DFT results

Mg₃ZnO₄ [Cmmm]
functional: DFT (PBEsol)
compression modulus: 167 GPa